According to r2SCAN-D4//ωB97X-D3(BJ), the gas-phase ion-pair formation e⁻ + CuCp(C2H4) → CuCp⁻ + C2H4⁺ + e⁻ (remark: not checked against measurements; a structure keeps a stray imaginary mode) has a thermodynamic threshold energy at 0 K of 11.34 eV.
At the HSE06 on r2SCAN geometries level, Se_N at the (0001) extrinsic stacking fault in GaN (P63mc) (charge +1) (remark: not checked against measurements) shows a dopant segregation energy at the site closest to the fault plane, taken from the side of the polar fault with the lower dopant energy, negative values meaning segregation is favored of 0.117 eV and a dopant segregation energy at the most favorable site near the fault, taken from the side of the polar fault with the lower dopant energy, negative values meaning segregation is favored of -0.040 eV.